{"formula": "dissociation of adsorbed H2 into 2 H adatoms on Mo(110) with (CH3)3CN preadsorbed at 2.9 nm⁻²", "case": "1.75 nm² cell", "xc": "r2SCAN+rVV10//rev-vdW-DF2", "remark": "not checked against measurements; an adsorbed state may be short-lived; it may split as it lands", "surface reaction energy ΔE, each adsorbate in its own cell [eV]": -1.29}
{"formula": "surface reaction RuO4_ads → RuO3_ads + O_ads on single-crystal Ru(10-15)", "xc": "rev-vdW-DF2", "remark": "this method puts whole depositions too far uphill", "surface reaction energy ΔE, each adsorbate in its own cell [eV]": -0.93}